H2O2 + GeHF2(GeH3) → H2O + GeF2(OH)(GeH3) (in water), un-ionized molecules at 1 M in pure water, without explicit solvation by LC-ωPBE-D3(BJ)/SMD//B3LYP-D4 (remark: checked against only a few measurements) -> free energy of reaction ΔGr (T = 25 °C) -386.0 kJ mol⁻¹
Si(OH)3(CH2NH2) + H2O → CH3(NH2) + Si(OH)4 (in water), un-ionized molecules at 1 M in pure water, without explicit solvation by DLPNO-CCSD(T)/CBS//B3LYP-D4 plus ωB97M-V/SMD solvation (remark: checked against only a few measurements) -> free energy of reaction ΔGr (T = 25 °C) -119.5 kJ mol⁻¹
H2O + GeF3(OSiH3) → SiH3(OH) + GeF3(OH) (in water), un-ionized molecules at 1 M in pure water, without explicit solvation by LC-ωPBE-D3(BJ)/SMD//B3LYP-D4 (remark: checked against only a few measurements) -> free energy of reaction ΔGr (T = 25 °C) -5.7 kJ mol⁻¹
aqueous reaction H7FO12Si8 (SMILES F[Si]12O[SiH]3O[SiH]4O[SiH]5O[SiH](O3)O[SiH](O[SiH](O5)O[SiH](O4)O1)O2) + H2O → H9FO13Si8 (SMILES O[SiH]1O[SiH]2O[SiH]3O[SiH](O1)O[SiH]1O[SiH](O3)O[SiH](O2)O[Si](O)(F)O1), un-ionized molecules at 1 M in pure water, without explicit solvation by PBE0-D3(BJ)/SMD//B3LYP-D4 (remark: checked against only a few measurements) -> free energy of reaction ΔGr (T = 25 °C) 16.9 kJ mol⁻¹
HCl + SiF2(SiH3)2 → SiF2Cl(SiH3) + SiH4 (in water), un-ionized molecules at 1 M in pure water, without explicit solvation by r²SCAN-D4/SMD//B3LYP-D4 (remark: checked against only a few measurements) -> free energy of reaction ΔGr (T = 25 °C) -110.3 kJ mol⁻¹
aqueous reaction H2O + H4O7Si4 (SMILES O[Si]12O[SiH]3O[SiH](O[SiH](O3)O1)O2) → H6O8Si4 (SMILES O[SiH]1O[SiH]2O[SiH](O1)O[Si](O)(O)O2), un-ionized molecules at 1 M in pure water, without explicit solvation by ωB97M-V/C-PCM//B3LYP-D4 (remark: checked against only a few measurements) -> free energy of reaction ΔGr (T = 25 °C) -47.3 kJ mol⁻¹
SiF3(CH3) + H2O → CH4 + SiF3(OH) (in water), un-ionized molecules at 1 M in pure water, without explicit solvation by DLPNO-CCSD(T)/CBS//B3LYP-D4 plus ωB97M-V/SMD solvation (remark: checked against only a few measurements) -> free energy of reaction ΔGr (T = 25 °C) -84.9 kJ mol⁻¹
the aqueous reaction NH2OH + Ti(OH)3(OTi(OH)3) → Ti(OH)3(ONH2) + Ti(OH)4, undissociated molecules at 1 mol/L in pure water, no explicit solvent by ωB97M-V/C-PCM//B3LYP-D4 (remark: checked against only a few measurements) -> free energy of reaction ΔGr (T = 25 °C) -13.5 kJ mol⁻¹
HF + Ge(SiH3)(OSiH3)3 → GeF(OSiH3)3 + SiH4 (in water), un-ionized molecules at 1 M in pure water, without explicit solvation by ωB97M-V/C-PCM//B3LYP-D4 (remark: checked against only a few measurements) -> free energy of reaction ΔGr (T = 25 °C) -39.3 kJ mol⁻¹
H2O + SiH3Br → HBr + SiH3(OH) (in water), un-ionized molecules at 1 M in pure water, without explicit solvation by ωB97M-V/SMD//B3LYP-D4 (remark: checked against only a few measurements) -> free energy of reaction ΔGr (T = 25 °C) 4.6 kJ mol⁻¹, reaction electronic energy 18.6 kJ mol⁻¹
the aqueous reaction H3PO4 + Si(OH)3(NHSi(OH)3) → Si(OH)3(NH2) + Si(OH)3(OP(O)(OH)2), undissociated molecules at 1 mol/L in pure water, no explicit solvent by LC-ωPBE-D3(BJ)/SMD//B3LYP-D4 (remark: checked against only a few measurements) -> free energy of reaction ΔGr (T = 25 °C) -32.1 kJ mol⁻¹
the aqueous reaction Si(OH)(CH3)(SiH3)2 + HF → SiF(OH)(CH3)(SiH3) + SiH4, undissociated molecules at 1 mol/L in pure water, no explicit solvent by DLPNO-CCSD(T)/CBS//B3LYP-D4 plus ωB97M-V/SMD solvation (remark: checked against only a few measurements; the continuum hydrates HF too weakly) -> free energy of reaction ΔGr (T = 25 °C) -148.1 kJ mol⁻¹
reaction between CH3COOH and SiF2(OH)(OSiH3) in aqueous solution giving SiF2(OH)(OC(O)(CH3)) and SiH3(OH), un-ionized molecules at 1 M in pure water, without explicit solvation by LC-ωPBE-D3(BJ)/SMD//B3LYP-D4 (remark: checked against only a few measurements) -> free energy of reaction ΔGr (T = 25 °C) 38.0 kJ mol⁻¹
H2O + Ge(GeH3)3(SiH2OH) → SiH2(OH)2 + GeH(GeH3)3 (in water), un-ionized molecules at 1 M in pure water, without explicit solvation by ωB97M-V/SMD//B3LYP-D4 (remark: checked against only a few measurements) -> free energy of reaction ΔGr (T = 25 °C) -88.9 kJ mol⁻¹, reaction electronic energy -69.6 kJ mol⁻¹
the aqueous reaction HF + Si(OH)3(OP(O)(OH)2) → P(O)F(OH)2 + Si(OH)4, undissociated molecules at 1 mol/L in pure water, no explicit solvent by r²SCAN-D4/SMD//B3LYP-D4 (remark: checked against only a few measurements; the continuum hydrates HF too weakly) -> free energy of reaction ΔGr (T = 25 °C) -19.7 kJ mol⁻¹
CH3C(O)OOH + GeH(GeH3)2(SiH3) → CH3COOH + GeH(GeH3)(SiH3)(OGeH3) (in water), un-ionized molecules at 1 M in pure water, without explicit solvation by LC-ωPBE-D3(BJ)/SMD//B3LYP-D4 (remark: checked against only a few measurements) -> free energy of reaction ΔGr (T = 25 °C) -334.8 kJ mol⁻¹
HF + Si(NH2)3(NHSiH3) → NH3 + SiF(NH2)2(NHSiH3) (in water), un-ionized molecules at 1 M in pure water, without explicit solvation by DLPNO-CCSD(T)/CBS//B3LYP-D4 plus ωB97M-V/SMD solvation (remark: checked against only a few measurements; the continuum hydrates HF too weakly) -> free energy of reaction ΔGr (T = 25 °C) -92.8 kJ mol⁻¹
H2O + SiH(OH)2(NHSiH3) → SiH3(NH2) + SiH(OH)3 (in water), un-ionized molecules at 1 M in pure water, without explicit solvation by ωB97M-V/C-PCM//B3LYP-D4 (remark: checked against only a few measurements) -> free energy of reaction ΔGr (T = 25 °C) -41.7 kJ mol⁻¹
aqueous reaction H2O + H16O2Si10 (SMILES O[Si]1(O)[SiH]2[SiH2][SiH]3[SiH2][SiH]([SiH2]2)[SiH2][SiH]1[SiH2]3) → H18O3Si10 (SMILES O[Si](O)(O)[SiH]1[SiH2][SiH]2[SiH2][SiH2][SiH2][SiH]([SiH2]2)[SiH2]1), un-ionized molecules at 1 M in pure water, without explicit solvation by PBE0-D3(BJ)/SMD//B3LYP-D4 (remark: checked against only a few measurements) -> free energy of reaction ΔGr (T = 25 °C) -58.4 kJ mol⁻¹
aqueous reaction HF + H11N5Si3 (SMILES N[Si]1(N)N[SiH2]N[SiH2]N1) → SiF(NH2)2(NHSiH2NHSiH2NH2), un-ionized molecules at 1 M in pure water, without explicit solvation by ωB97M-V/C-PCM//B3LYP-D4 (remark: checked against only a few measurements) -> free energy of reaction ΔGr (T = 25 °C) -68.6 kJ mol⁻¹
H2O2 + SiH2(GeH3)2 → H2O + SiH(OH)(GeH3)2 (in water), un-ionized molecules at 1 M in pure water, without explicit solvation by ωB97M-V/SMD//B3LYP-D4 (remark: checked against only a few measurements) -> free energy of reaction ΔGr (T = 25 °C) -401.6 kJ mol⁻¹, reaction electronic energy -418.6 kJ mol⁻¹
H2O2 + Ge(OH)2(SiH3)2 → H2O + Ge(OH)2(SiH3)(OSiH3) (in water), un-ionized molecules at 1 M in pure water, without explicit solvation by DLPNO-CCSD(T)/CBS//B3LYP-D4 plus ωB97M-V/SMD solvation (remark: checked against only a few measurements) -> free energy of reaction ΔGr (T = 25 °C) -465.3 kJ mol⁻¹
CH3C(O)OOH + SiH(OH)2(SiH3) → CH3COOH + SiH(OH)2(OSiH3) (in water), un-ionized molecules at 1 M in pure water, without explicit solvation by r²SCAN-D4/SMD//B3LYP-D4 (remark: checked against only a few measurements) -> free energy of reaction ΔGr (T = 25 °C) -533.2 kJ mol⁻¹
the aqueous reaction H2O + GeH2F(GeH3) → H2 + GeHF(OH)(GeH3), undissociated molecules at 1 mol/L in pure water, no explicit solvent by ωB97M-V/C-PCM//B3LYP-D4 (remark: checked against only a few measurements) -> free energy of reaction ΔGr (T = 25 °C) -21.3 kJ mol⁻¹
the aqueous reaction H2O2 + H16OSi10 (SMILES O[SiH]1[SiH]2[SiH2][SiH]3[SiH2][SiH]([SiH2]2)[SiH2][SiH]1[SiH2]3) → H2O + H16O2Si10 (SMILES O[SiH]1O[SiH]2[SiH2][SiH]3[SiH2][SiH]([SiH2]2)[SiH2][SiH]1[SiH2]3), undissociated molecules at 1 mol/L in pure water, no explicit solvent by DLPNO-CCSD(T)/CBS//B3LYP-D4 plus ωB97M-V/SMD solvation (remark: checked against only a few measurements) -> free energy of reaction ΔGr (T = 25 °C) -504.1 kJ mol⁻¹
HF + SiH2(OH)(SiH2OH) → SiH2F(OH) + SiH3(OH) (in water), un-ionized molecules at 1 M in pure water, without explicit solvation by ωB97M-V/C-PCM//B3LYP-D4 (remark: checked against only a few measurements) -> free energy of reaction ΔGr (T = 25 °C) -163.9 kJ mol⁻¹
aqueous reaction H2O + [SiF3(OB(OH)3)]⁻ → [B(OH)4]⁻ + SiF3(OH), un-ionized molecules at 1 M in pure water, without explicit solvation by ωB97M-V/SMD//B3LYP-D4 (remark: checked against only a few measurements) -> free energy of reaction ΔGr (T = 25 °C) 27.5 kJ mol⁻¹, reaction electronic energy 45.6 kJ mol⁻¹
H2O + Si(OH)2(OSiH3)(CH2SiH3) → SiH3(OH) + Si(OH)3(CH2SiH3) (in water), un-ionized molecules at 1 M in pure water, without explicit solvation by r²SCAN-D4/SMD//B3LYP-D4 (remark: checked against only a few measurements) -> free energy of reaction ΔGr (T = 25 °C) 5.8 kJ mol⁻¹
the aqueous reaction HF + Ge(GeH3)3(SiH2OH) → SiH2F(OH) + GeH(GeH3)3, undissociated molecules at 1 mol/L in pure water, no explicit solvent by DLPNO-CCSD(T)/CBS//B3LYP-D4 plus ωB97M-V/SMD solvation (remark: checked against only a few measurements; the continuum hydrates HF too weakly) -> free energy of reaction ΔGr (T = 25 °C) -118.2 kJ mol⁻¹
HCl + Hf(OH)3(NH2) → NH3 + HfCl(OH)3 (in water), un-ionized molecules at 1 M in pure water, without explicit solvation by PBE0-D3(BJ)/SMD//B3LYP-D4 (remark: checked against only a few measurements) -> free energy of reaction ΔGr (T = 25 °C) -120.5 kJ mol⁻¹
H2O2 + In(OH)2(AsH2)(H2O) → H2O + In(OH)2(OAsH2)(H2O) (in water), un-ionized molecules at 1 M in pure water, without explicit solvation by ωB97M-V/SMD//B3LYP-D4 (remark: checked against only a few measurements) -> free energy of reaction ΔGr (T = 25 °C) -264.9 kJ mol⁻¹, reaction electronic energy -275.0 kJ mol⁻¹
CH3C(O)OOH + GeF3(SnH3) → CH3COOH + GeF3(OSnH3) (in water), un-ionized molecules at 1 M in pure water, without explicit solvation by DLPNO-CCSD(T)/CBS//B3LYP-D4 plus ωB97M-V/SMD solvation (remark: checked against only a few measurements) -> free energy of reaction ΔGr (T = 25 °C) -338.1 kJ mol⁻¹